Computed values

At the RPBE on r²SCAN geometries level, Li_Ir in a-Ir45Ta55 (mean of the per-site values) (remark: the same calculation in r2SCAN missed its lab check; a learned potential made the glass; only 1 site gave a value; sites were chosen for an easy hop of the host's atom) shows an activation energy of the vacancy hop relative to Ir's own (barrier difference less binding) of 0.15 eV.